Crystal, Symmetry, Theory, Density of states within about 0.2 eV of the Fermi level [states/eV per atom]
SnGe3C6, R3m, PBEsol, 0.179